Pd-site Ag in amorphous Pd80Si20, unweighted average over sites by PBEsol on r²SCAN geometries (remark: not checked against measurements; a learned potential made the glass; only 2 sites gave a value; sites were chosen for an easy hop of the host's atom) → E_m (hop into adjacent Pd vacancy) 0.27 eV
Pd-site Hf in amorphous Pd80Si20, unweighted average over sites by RPBE on r²SCAN geometries (remark: not checked against measurements; a learned potential made the glass; sites were chosen for an easy hop of the host's atom) → E_m (hop into adjacent Pd vacancy) 0.44 eV